Simulation summary

With HSE06, we obtain for Ta on Hf's site next to Y on Zr's site in HfZrO4 (Pc) (polar orthorhombic phase, Hf and Zr in alternate (001) planes, charge -1, spin 1/2, about C1 symmetry, nucleus: Ta with 7 O at 1.95 to 2.29 Å, part of the defect and with the most spin) (remark: transition-metal guests' couplings missed their lab check; much of the isotropic part may be the PAW potential's error; the PAW potential made test molecules' isotropic parts too large; the orbital term is left out, and may be large; the isotropic part lacks core polarization; in a test radical the isotropic part was over 25% off the all-electron value) a principal ¹⁸¹Ta HFCC (lowest in magnitude) of -381 MHz, a principal ¹⁸¹Ta HFCC (second largest in magnitude) of -389 MHz and a ¹⁸¹Ta A-tensor principal component with the largest absolute value of -604 MHz.